First-principles data

When a gain peak (mostly the symmetric C-H stretch of CH3 bonded to N) in the infrared difference spectrum (after less before, reacting groups only, field normal to the surface, 20 cm-1 line width) of the step O-H* + (O)2Hf(NEtMe)2* → (O)3Hf(NEtMe)* + HNEtMe (earlier: Hf(NEtMe)4 binds at O-H and loses NEtMe as HNEtMe, then the grafted group loses NEtMe as HNEtMe to another O-H) on a-SiO2 with 4.1 surface OH sites per nm² (in-plane cell area of 1.5 nm²) is calculated with r²SCAN+rVV10 (remark: such values missed their lab check in r2SCAN+rVV10; one small patch, and a learned potential made the glass; the product may have lower forms), the harmonic wavenumber is 2974 cm-1. We ran r²SCAN-D4/SMD//B3LYP-D4 on the aqueous cleavage of the Si-C bond of SiF3-CF3 (a cluster model of a low-k film, as made or after a plasma) by HF2⁻ (3 further explicit waters, etchant at 1 mol/L, associative path) (remark: this method missed its lab check; no saddle was found, so a constrained structure stands in for it) and found that its Gibbs energy of the first transition state relative to the separated reactants (Si-F forms, 25 °C) is 26.2 kJ/mol. We ran r²SCAN+rVV10 on OH adsorbed on bare Si(111), with adatoms and rest atoms (2×2) (coverage 0.65 per nm², intact) (remark: the gap nearly closes, so it's sensitive to the cell and method; some Bader basins are ill defined) and found that its net Bader charge on the adsorbate is -0.83 e. When the gas-phase reaction Sn(NMe2)(OH)3 → Sn(NMe2)(OH)2 + OH is calculated with a collision-limit estimate on CCSD(T)//PBE0-D3(BJ) (remark: not checked against measurements; the program warned about an electronic state), the log10 of an upper bound on the high-pressure rate constant in s⁻¹ (200 °C) is -22.1, the log10 of an upper bound on the high-pressure rate constant in s⁻¹ (300 °C) is -15.1 and the log10 of an upper bound on the high-pressure rate constant in s⁻¹ (400 °C) is -10.2. When the reaction Al(acac)(CH3)* → Al(acac)* + CH3* on Al-terminated NiAl(100) (acac: acetylacetonate) is calculated with rev-vdW-DF2, the Al-C distance in the transition state (breaking bond) is 2.54 Å, the magnitude of the transition state's imaginary frequency (rigid slab) is 106 cm-1, the net Bader charge on the adsorbate in the transition state is -2.10 e and the zero-point correction to the forward barrier is -0.01 eV. When polar orthorhombic ZrO2 (space group Pca2_1) with 12.5% of the cations replaced by Sc and 6.25% by W (fully relaxed, single Zr26Sc4W2O64 SQS) is calculated with r²SCAN+rVV10 (remark: not checked against measurements), the lattice constant a is 5.265 Å, the lattice constant b is 5.040 Å and the lattice constant c is 5.068 Å. When near-interface Sn_Zn in an a-Al2O3/a-InGaZn4O7 stack (distance to interface 2 = 2.7 Å, in a-InGaZn4O7, O coordination number 4) is calculated with HSE06 hybrid DFT (remark: one site in one model), the net spin moment (charge state 0) is 0.00 μB, the length of the Sn atom's shortest bond, to O (charge state 0) is 2.030 Å and the intrinsic atomic orbital (IAO) charge of the Sn atom (charge state 0) is 0.92 e. When the reaction Zr-O + CH3OH → Zr-OCH3 + H-O of one molecule with one Zr-O bond in ZrO2 in non-crystalline form (one bond chosen for a low-lying TS, d(Zr–O) = 2.02 Å, ∠Zr–O–Zr = 130° and 132° from this bond, 6 O on the attacked Zr, 3 Zr on the leaving O) is calculated with PBE0-D3(BJ) on r²SCAN+rVV10 geometries (remark: a learned potential made the glass; the attacked bond doesn't fully break), the calculated gap of the cell at Γ (at the transition state) is 5.91 eV and the calculated gap of the cell at Γ (in the product) is 5.90 eV. When solid Ni(C14H20Si2) (C14H20Si2 has SMILES C[Si](C)(c1ccc[cH-]1)[Si](C)(C)[c-]1cccc1) (molecular solid crystallizing in P21/c, primitive cell containing 8 formula units) is calculated with PBE0-D4//rev-vdW-DF2 (remark: the same calculation in rev-vdW-DF2 missed its lab check on differences between like compounds), the static sublimation energy (no vibrations) is 101.4 kJ/mol, the sublimation enthalpy at 298 K (estimated as the static energy minus 2RT) is 96.4 kJ/mol and the D4 dispersion part of the static sublimation energy is 109.3 kJ/mol. When a Ga dangling bond (backed by two As and one O) near the interface of Al2O3 on cation-terminated In0.5Ga0.5As(001) (0.5 Å into the In0.5Ga0.5As from interface 1, the upper cation-terminated (001) face of In0.5Ga0.5As against Al2O3, total charge 0, reaction: Ga-H + H2O → Ga-OH + H2) is calculated with HSE06 hybrid DFT (remark: one path at one site in one model; the products have a lower arrangement; not checked against measurements), the energy of the final state relative to the neutral passivated site alone and H2O in the gas is -0.07 eV. When Al(CH3)2Cl adsorbate on Al/Cu-terminated η2-CuAl(001) slab (axes b < c < a) is calculated with detailed balance with unit sticking on r²SCAN+rVV10//rev-vdW-DF2 (remark: the same calculation in rev-vdW-DF2 missed its lab check on binding energies), the log10 of the desorption rate constant in s⁻¹ (200 °C) is -0.8, the log10 of the desorption rate constant in s⁻¹ (300 °C) is 2.5 and the log10 of the desorption rate constant in s⁻¹ (400 °C) is 4.7. We ran RPBE//rev-vdW-DF2 on CH2OH on acac-precovered Ir(111) (1.9 acac/nm²) (1.61 nm² cell, acac: acetylacetonate) (remark: the same calculation in rev-vdW-DF2 missed its lab check on clean surfaces; the clean surface's cell may differ in width) and found that its change in adsorption energy from the clean surface (positive if weaker) is 0.03 eV. When the reaction MoO2(acac)2* → MoO2(CH3C(O)CHC(CH2)O)(acac)* + H* on Mo(321) precovered with 5.4 Al per nm² (1.67 nm² cell, acac: acetylacetonate) is calculated with r²SCAN+rVV10//rev-vdW-DF2 (remark: the same calculation in rev-vdW-DF2 missed its lab check on clean surfaces' barriers; the clean surface was searched harder than the layer), the energy of the transition state less that on the clean surface, both relative to the gas is 0.87 eV. We ran r2SCAN meta-GGA on interstitial Mo in rutile GeO2 in P42/mnm and found that its distance from the Mo atom to its nearest neighbour, O (charge +6) is 1.75 Å, its distance from the Mo atom to its nearest neighbour, O (charge +5) is 1.78 Å, its distance from the Mo atom to its nearest neighbour, O (charge +3) is 1.90 Å and its distance from the Mo atom to its nearest neighbour, O (charge +2) is 1.96 Å. When an ordered monolayer of the phosphonic acid C4H11O3P (R-PO(OH)2 → RPO3H* + ½ H2, R = butyl) on adsorbate-free TiC(100) (3.06 molecules/nm², 2 per cell) is calculated with r²SCAN+rVV10 on rev-vdW-DF2 geometries (remark: not checked against measurements), the reaction energy per molecule (from the uncoated surface and the gas, negative if favourable) is -2.17 eV and the work function of the uncoated surface is 4.55 eV. We ran harmonic transition-state theory on rev-vdW-DF2 on the reaction HCl* → Cl* + H* on Si-terminated NbSi2(10-12) precovered with 5.2 Cl per nm² (1.53 nm² cell) (remark: this method missed its lab check on clean surfaces' barriers) and found that its log10 of the forward rate constant in s⁻¹ (200 °C) is 10.0, its log10 of the forward rate constant in s⁻¹ (300 °C) is 10.4, its log10 of the forward rate constant in s⁻¹ (400 °C) is 10.6 and its log10 of the backward rate constant in s⁻¹ (300 °C, per site at unit coverages) is 2.2. When the reaction C=C + NH3 → C(NH2)-CH of one molecule with one C=C bond in hydrogenated amorphous carbon (a-C:H, 36 at.% H, C96H54 cell) (at one 1.35 Å bond picked for a low transition state and for a low product, with the attacked C bonded to 1 H and 2 C, and the double bond's other C to 1 H and 2 C at angles of 118° and 126° to the bond) is calculated with PBE0-D3(BJ) on r²SCAN+rVV10 geometries (remark: not checked against measurements; the glass is a bond-switching model), the energy of the molecule beside the bond before it reacts (relative to the free gas and the empty glass) is -0.41 eV. When substitutional arsenic on the gallium site (As_Ga) in Ga3AlP4 in No. 215 (alloy with an ordered atomic arrangement) is calculated with DD-RSH-CAM, the transition level above valence band (+2/+1) is 0.96 eV, the transition level below conduction band (+2/+1) is 1.41 eV, the transition level above valence band (+1/0) is 1.36 eV and the transition level below conduction band (+1/0) is 1.01 eV. We ran PBEsol on HSE06 geometries on a vacancy–niobium defect pair (V_O–Nb_Hf) in monoclinic hafnium oxide in No. 14 (charge -3, spin 1, on the O site with 3 Hf at a mean 2.08 Å, about C1 symmetry, nucleus: Hf with 6 O at 2.06 to 2.36 Å, 2.87 Å from the atom with the most spin) (remark: hardly checked against measurements for such a metal; the ground state is unsure; the isotropic part lacks core polarization) and found that its isotropic ¹⁷⁷Hf hyperfine coupling a is 1.29 MHz and its axial ¹⁷⁷Hf hyperfine coupling b (A∥ = a + 2b) is 2.12 MHz. We ran DFT-LDA on a parallel bilayer of WSi2N4 in AbBcBbA AbBcBbA stacking (P_⊥ = 2 GPa, sites bottom → top, anions uppercase) (remark: not checked against measurements) and found that its energy (enthalpy) relative to AbBcBbA BcCaCcB stacking is 90.05 meV per unit cell and its interlayer spacing between the facing atomic planes is 3.287 Å. We ran r2SCAN meta-GGA on Co substituting for Mo at the coincidence interface of tetragonal MoSi2(110) with Ti-terminated TiN(111) (substituting on the most open Mo site, one solute atom per 0.71 nm², matched at 4:9 surface cells, rotated by 0.1°, TiN strained by 0.9% and 0.6%) (remark: not checked against measurements; an idealized interface, with no sites tried inside the TiN) and found that its segregation energy from a substitutional site in bulk MoSi2 (negative if bound) is -1.82 eV. When an additional He atom in a-MoN (in one cell, at the most stable site, with nearby atoms Mo 2.22, N 2.38, N 2.44, N 2.46, N 2.48, Mo 2.56 Å away) is calculated with r2SCAN meta-GGA (remark: a learned potential made the glass), the vibrational frequency of He in the fixed host (lowest of three modes) is 259 cm⁻¹, the vibrational frequency of He in the fixed host (middle of three modes) is 349 cm⁻¹ and the vibrational frequency of He in the fixed host (highest of three modes) is 527 cm⁻¹. When the band of the antisymmetric deformation of CH3 bonded to N (12 modes per cell) at the reacting site after the step O-H* + Hf(NMe2)4 → O-Hf(NMe2)3* + HNMe2 on AlN(10-10), with one OH on each top Al and one H on each top N (0.9 nm² cell) is calculated with r²SCAN+rVV10 (remark: noisy force constants; the product may have lower forms), the harmonic wavenumber (intensity-weighted mean) is 1481 cm-1 and the harmonic wavenumber with D in place of H is 1068 cm-1. When an F atom (in ClF; bonded to Cl) of reacted ClF3 (split into ClF (on La) and 2 × F (on La)) on adsorbate-free hexagonal La2O3(0001) (surface coverage 0.83 nm⁻²) is calculated with r²SCAN ΔSCF on r²SCAN+rVV10 geometries (remark: its lab check passed, but had no case like this; other products may be lower; a little less sure, as it converged slowly), the core-level F 1s binding energy (from the vacuum level of the adsorbate-free surface, calibrated to one measured line) is 689.61 eV.